Calculated properties

Cl4 S1 Se3 Y4 in Fmm2, +1.5% [100]/[001] shear strain by rVV10 → ΔE vs. the undeformed cell 0.123 meV/atom, tangential stress 0.093 GPa
3R-WS2 in R3m, uniaxial strain ∥ [1-100]: +1.2% by rev-vdW-DF2 → ΔE vs. the undeformed cell 1.718 meV/atom, applied uniaxial stress (σ > 0 for tension) 2.651 GPa
Ca2LaTaO6 in R-3, +1.6% biaxial strain in the (0001) plane, other dimensions held by PBEsol → ΔE vs. the undeformed cell 7.772 meV/atom, mean in-plane stress (negative in compression) 5.233 GPa
Al2AsSb in P-4m2, +2.4% biaxial strain in the (001) plane, other dimensions held by PET-OMAD-S (machine-learned potential) → ΔE vs. the undeformed cell 11.61 meV/atom, mean in-plane stress (negative in compression) 2.827 GPa
Mg3Zn3S2Te3Se in Cm, -2% uniaxial strain along [010] by r²SCAN → ΔE vs. the undeformed cell 2.091 meV/atom, applied uniaxial stress (σ > 0 for tension) -1.287 GPa
C2 Cu1 N3 in Cmcm, (010) plane strained biaxially by -1% by r2SCAN+D3(BJ) (remark: doubtful: it relaxed to a cell whose proportions differ from the given one's by over 8%) → ΔE vs. the undeformed cell 0.388 meV/atom, mean in-plane stress (negative in compression) -0.478 GPa
Cs1 I4 Li2 Rb1 in Imm2, (100) plane strained biaxially by +2% by PBEsol → ΔE vs. the undeformed cell 2.222 meV/atom, mean in-plane stress (negative in compression) 0.441 GPa
Al4 Ga1 N5 in Immm, uniaxial strain ∥ [010]: +1.5% by r²SCAN → ΔE vs. the undeformed cell 1.832 meV/atom, applied uniaxial stress (σ > 0 for tension) 4.689 GPa